Task: estimate the r2SCAN result for intermetallic Sc3RhIn2 in No. 65.
Answer: absorptive part ε2 of the interband dielectric function averaged from 800 to 2500 nm 35

Q: What does r2SCAN give for RbBa2RuO5 (rubidium barium ruthenium oxide) in No. 71?
A: The electron effective mass mn* (density of states) is 9.6 m0, the 300 K effective density of conduction-band states NC is 7.4e+20 cm⁻³, the energy of the next same-spin conduction band above the lowest conduction band is 0.00 eV, the mh* is 9.6 m0, the valence band DOS mass is 11 m0 and the 300 K effective density of valence-band states NV is 9.5e+20 cm⁻³.

Q: What does r2SCAN give for intermetallic SrMg6In4 in No. 187?
A: The volume-normalized absorption cross section of a small nanosphere in water (400–700 nm) is 9.6 μm²/μm³ and the volume-normalized absorption cross section of a small nanosphere in water (700–1350 nm) is 4.0 μm²/μm³.

Q: What does r2SCAN give for intermetallic HfIrSn in No. 189?
A: The Fermi-level DOS projected onto Hf 5d orbitals (per eV per Hf atom) is 0.19, the Fermi-level DOS projected onto Ir 5d orbitals (per eV per Ir atom) is 0.15, the Fermi-level DOS projected onto Sn 5s orbitals (per eV per Sn atom) is 0.006 and the Fermi-level DOS projected onto Sn 5p orbitals (per eV per Sn atom) is 0.096.

Task: estimate the HSE06 result for Ca2CuZn2P3 (calcium copper zinc phosphide) in No. 194.
Answer: calculated bandgap energy 0.88 eV

Q: What does r2SCAN give for intermetallic ZrTa8Nb2 in No. 12?
A: The average QTAIM atomic volume of Zr is 15.6 Å^3, the average QTAIM atomic volume of Ta is 19.2 Å^3 and the average QTAIM atomic volume of Nb is 17.1 Å^3.

Q: What does r²SCAN+rVV10 give for Ba2ThI8 (barium thorium iodide) in No. 12?
A: The average volume per atom is 47.5 Å³/atom.

Q: What does r2SCAN give for intermetallic Mg2Rh2Ga in No. 127?
A: The plasma frequency ωp is 4.36 eV, the square root of the mean-square Fermi velocity is 7.08 ×10⁵ m/s, the product of resistivity and mean free path is 20.7 ×10⁻¹⁶ Ω m², the ωp,min is 2.87 eV, the largest principal plasma frequency is 6.38 eV and the electrical resistivity times electron mean free path (ρ·λ) for transport along the best axis is 10.5 ×10⁻¹⁶ Ω m².

Q: What does r2SCAN give for Ta3PtN (tantalum platinum nitride) in No. 63?
A: The ε′(633 nm) is 4.3 and the imaginary permittivity ε″ at 633 nm is 26.

Task: estimate the r2SCAN result for Sr2Rh4GeAs3 in No. 115.
Answer: per-atom electron population of the occupied As(4s) states 1.6, band center ε_4s − EF of occupied As states -11.90 eV, per-atom electron population of the occupied As(4p) states 3.7 and band center ε_4p − EF of occupied As states -4.16 eV

Task: estimate the r2SCAN result for Sc4Sn3 in I-43d.
Answer: closest Sc–Sn contact distance 2.94 Å

Q: What does r2SCAN give for Ag2AuNpO6 (silver gold neptunium oxide) in No. 12?
A: The hole eff. mass (15° from [101]) is 1.6 m0, the hole effective mass along the b axis is 1.9 m0 and the hole effective mass mh* at 20° from [001] is 7.2 m0.

Q: What does r2SCAN give for intermetallic Ni4ZnIn in No. 12?
A: The unscreened free-electron (Drude) plasma energy is 5.01 eV, the minimum unscreened ħω_p over polarizations is 4.81 eV, the lowest plasmon energy ħω_pl is 13.63 eV, the localized surface plasmon resonance quality factor −ε1/ε2 at 633 nm is 0.43, the percentage of solar radiation absorbed by an opaque slab is 39 % and the T_lum (film thickness 10 nm) is 35 %.

Q: What does r2SCAN give for intermetallic CuSn4 in No. 139?
A: The bulk modulus K is 61 GPa.

Q: What does r2SCAN give for KLuCr2O8 (potassium lutetium chromium oxide) in No. 164?
A: The average QTAIM atomic volume of K is 20.0 Å^3, the average QTAIM atomic volume of Lu is 12.1 Å^3, the average QTAIM atomic volume of Cr is 7.3 Å^3 and the average QTAIM atomic volume of O is 18.4 Å^3.

Task: estimate the r2SCAN result for intermetallic CaAg2Sn2 in No. 139.
Answer: average QTAIM atomic volume of Ca 16.2 Å^3, average QTAIM atomic volume of Ag 23.3 Å^3 and average QTAIM atomic volume of Sn 29.8 Å^3